First-principles data

hexagonal Ge3Si (space group P-6m2, #187), neutral V_Si center, 32-atom cell, Si-rich by vdW-DF-cx (remark: doubtful: it includes the strain energy of another functional's geometry) → formation energy 1.99 eV
orthorhombic Al3As2Sb (space group Imm2, #44), neutral V_Sb center, 30-atom cell, from the pure elements by MACE-MPA-0 (machine-learned potential) → formation energy 2.76 eV
rhombohedral TaSiC2 (space group R3m, #160), neutral V_Si center, 28-atom cell, from the pure elements by PET-OMat-S (machine-learned potential) → formation energy 3.32 eV
trigonal SnGe2SeTe2 (space group P3m1, #156), neutral V_Te center (6-fold site), 24-atom cell, from the pure elements by vdW-DF-C09 (remark: doubtful: it includes the strain energy of another functional's geometry) → formation energy 2.34 eV
zirconium chloronitride (ZrNCl), neutral V_Zr center in a sheet, 24-atom cell, from the pure elements by revTPSS (remark: doubtful: it includes the strain energy of another functional's geometry) → formation energy 12.18 eV
orthorhombic GaAl3P3As (space group Pmm2, #25), neutral V_P center (site 3 of 3), 32-atom cell, from the pure elements by LDA (remark: doubtful: it includes the strain energy of another functional's geometry) → formation energy 4.20 eV
trigonal W4Se7Te (space group P3m1, #156), neutral V_W center (site 2 of 4), 36-atom cell, from the pure elements by PET-OMat-S+D3(BJ) (machine-learned potential) → formation energy 4.27 eV
CoNi3Si8 (space group Cmmm), neutral Si vacancy (next to 4 Ni), 24-atom cell, from the pure elements by PBE (remark: doubtful: it includes the strain energy of another functional's geometry) → formation energy 1.18 eV